Simulation summary

Formula	Space group	Case	Theory	Remark	Result	experimental value
barium lutetium oxide (BaLu2O4)	Pnma, orthorhombic	calculated at 300 K	r2SCAN meta-GGA	-	κ_L,a 5.3 W/(m·K); b-direction phonon thermal conductivity k_ph 11 W/(m·K); lattice thermal conductivity κ_l in the c direction 4.7 W/(m·K)	-
barium iron ruthenium oxide (Ba4FeRuO8)	Cmmm, orthorhombic	calculated at 300 K	r2SCAN+U	-	phononic part of the thermal conductivity 5.0 W/(m·K); lattice thermal conductivity without isotope scattering 5.0 W/(m·K); lattice thermal conductivity including grain-boundary scattering (100 nm grains) 3.2 W/(m·K); lattice thermal diffusivity α_L 2.2 mm²/s; volumetric heat capacity at constant volume 2.28 MJ/(m³ K); heat-capacity-weighted anharmonic phonon linewidth as a percentage of frequency 2.4	-
Ba2HBr2F	P-4m2, tetragonal	calculated at 300 K	r2SCAN+rVV10	-	κ_L,a 3.7 W/(m·K); b-direction phonon thermal conductivity k_ph 3.7 W/(m·K); lattice thermal conductivity κ_l in the c direction 2.5 W/(m·K)	-
NaLiSiF6	P312, trigonal	calculated at 300 K	r2SCAN meta-GGA	-	phononic part of the thermal conductivity 2.6 W/(m·K); lattice thermal conductivity without isotope scattering 2.6 W/(m·K); lattice thermal conductivity including grain-boundary scattering (100 nm grains) 2.2 W/(m·K); lattice thermal diffusivity α_L 0.91 mm²/s; volumetric heat capacity at constant volume 2.82 MJ/(m³ K); heat-capacity-weighted anharmonic phonon linewidth as a percentage of frequency 5.0	-
SrAg6O4	Pnna	at 300 K	r2SCAN meta-GGA	-	phononic part of the thermal conductivity 0.65 W/(m·K); lattice thermal conductivity without isotope scattering 0.66 W/(m·K); lattice thermal conductivity including grain-boundary scattering (100 nm grains) 0.62 W/(m·K); lattice thermal diffusivity α_L 0.29 mm²/s; volumetric heat capacity at constant volume 2.25 MJ/(m³ K); heat-capacity-weighted anharmonic phonon linewidth as a percentage of frequency 5.4	-
Cu2CdSnTe2Se2	Fmm2, orthorhombic	calculated at 300 K	r2SCAN+rVV10	-	κ_L,a 4.4 W/(m·K); b-direction phonon thermal conductivity k_ph 4.1 W/(m·K); lattice thermal conductivity κ_l in the c direction 3.3 W/(m·K)	-
lithium titanium fluoride (Li2TiF6)	P4_2/mnm, tetragonal	calculated at 300 K	r2SCAN meta-GGA	-	κ_L,a 3.1 W/(m·K); b-direction phonon thermal conductivity k_ph 3.1 W/(m·K); lattice thermal conductivity κ_l in the c direction 2.2 W/(m·K)	-
lutetium oxide (Lu2O3)	R-3c, rhombohedral	calculated at 300 K	r2SCAN meta-GGA	-	κ_L,a 15 W/(m·K); b-direction phonon thermal conductivity k_ph 15 W/(m·K); lattice thermal conductivity κ_l in the c direction 15 W/(m·K)	Lu2O3 (Ia-3): thermal conductivity 12.2 W/(m K) (undoped); Lu2O3 (bixbyite, Ia-3): thermal conductivity 12.5 W/(m K) (303 K, undoped)
Sr3Ca5Te8	R-3m	at 600 K	r2SCAN+rVV10	-	κ_L,a 2.7 W/(m·K); b-direction phonon thermal conductivity k_ph 2.7 W/(m·K); lattice thermal conductivity κ_l in the c direction 3.1 W/(m·K)	-
chalcopyrite-type CuPN2	-	calculated at 600 K	r2SCAN meta-GGA	-	phononic part of the thermal conductivity 6.3 W/(m·K); lattice thermal conductivity without isotope scattering 6.3 W/(m·K); lattice thermal conductivity including grain-boundary scattering (100 nm grains) 3.6 W/(m·K); lattice thermal diffusivity α_L 1.7 mm²/s; volumetric heat capacity at constant volume 3.74 MJ/(m³ K); heat-capacity-weighted anharmonic phonon linewidth as a percentage of frequency 4.8	-
SbP5	Cm, monoclinic	calculated at 600 K	r2SCAN+rVV10	-	phononic part of the thermal conductivity 3.1 W/(m·K); lattice thermal conductivity without isotope scattering 3.2 W/(m·K); lattice thermal conductivity including grain-boundary scattering (100 nm grains) 2.6 W/(m·K); lattice thermal diffusivity α_L 1.8 mm²/s; volumetric heat capacity at constant volume 1.71 MJ/(m³ K); heat-capacity-weighted anharmonic phonon linewidth as a percentage of frequency 2.6	-
calcium palladium vanadium oxide (CaPdVO5)	P-1, triclinic	calculated at 600 K	r2SCAN meta-GGA	-	phononic part of the thermal conductivity 1.9 W/(m·K); lattice thermal conductivity without isotope scattering 1.9 W/(m·K); lattice thermal conductivity including grain-boundary scattering (100 nm grains) 1.8 W/(m·K); lattice thermal diffusivity α_L 0.64 mm²/s; volumetric heat capacity at constant volume 3.00 MJ/(m³ K); heat-capacity-weighted anharmonic phonon linewidth as a percentage of frequency 6.2	-
tantalum sulfide (TaS3)	C2/m, monoclinic	calculated at 300 K	r2SCAN+rVV10	metallic, and in good metals electrons carry most of the heat; the lattice part leaves out scattering by electrons, so may be too high	phononic part of the thermal conductivity 7.7 W/(m·K); lattice thermal conductivity without isotope scattering 7.8 W/(m·K); lattice thermal conductivity including grain-boundary scattering (100 nm grains) 4.7 W/(m·K); lattice thermal diffusivity α_L 4.2 mm²/s; volumetric heat capacity at constant volume 1.84 MJ/(m³ K); heat-capacity-weighted anharmonic phonon linewidth as a percentage of frequency 0.88	-
BaSrF2	R-3m	at 300 K	r2SCAN meta-GGA	metallic, and in good metals electrons carry most of the heat; the lattice part leaves out scattering by electrons, so may be too high	κ_L,a 4.2 W/(m·K); b-direction phonon thermal conductivity k_ph 4.2 W/(m·K); lattice thermal conductivity κ_l in the c direction 4.8 W/(m·K)	-
thorium phosphide (Th3P4)	I-43d, cubic	calculated at 300 K	r2SCAN meta-GGA	-	phononic part of the thermal conductivity 4.5 W/(m·K); lattice thermal conductivity without isotope scattering 4.5 W/(m·K); lattice thermal conductivity including grain-boundary scattering (100 nm grains) 3.0 W/(m·K); lattice thermal diffusivity α_L 2.7 mm²/s; volumetric heat capacity at constant volume 1.65 MJ/(m³ K); heat-capacity-weighted anharmonic phonon linewidth as a percentage of frequency 1.1	-
Co4SnSe8	F-43m	at 300 K	r2SCAN meta-GGA	-	phononic part of the thermal conductivity 7.3 W/(m·K); lattice thermal conductivity without isotope scattering 7.4 W/(m·K); lattice thermal conductivity including grain-boundary scattering (100 nm grains) 3.7 W/(m·K); lattice thermal diffusivity α_L 4.0 mm²/s; volumetric heat capacity at constant volume 1.84 MJ/(m³ K); heat-capacity-weighted anharmonic phonon linewidth as a percentage of frequency 0.82	-